First-principles data

ZrSnS3Te (P3m1, No. 156), biaxially strained by -1% in the (0001) plane by PBE+D3(BJ) → strain perpendicular to the (0001) plane 0.750 %
Al2Cu (P-3m1, No. 164), biaxially strained by -1.2% in the (0001) plane by GGA-PBE → strain perpendicular to the (0001) plane 0.604 %
FeIr (R-3m), -3% biaxial strain in the (0001) plane by GGA-PBEsol → strain perpendicular to the (0001) plane 1.304 %
ZrRuN2 (R-3m, No. 166), biaxially strained by -1% in the (0001) plane by GGA-PBE → strain perpendicular to the (0001) plane 0.809 %
Mn2NiAuSb2 (R3m, No. 160), biaxially strained by +1% in the (0001) plane by GGA-PBE → strain perpendicular to the (0001) plane -0.882 %
Hf2Nb2CrN5 (R3m), -1.5% biaxial strain in the (0001) plane by GGA-PBEsol → strain perpendicular to the (0001) plane 1.458 %
moissanite-6H (SiC), biaxially strained by +1.6% in the (0001) plane by GGA-PBE → strain perpendicular to the (0001) plane -0.311 %
GeSiC2 (P3m1, No. 156), biaxially strained by +2% in the (0001) plane by GGA-PBEsol → strain perpendicular to the (0001) plane -0.415 %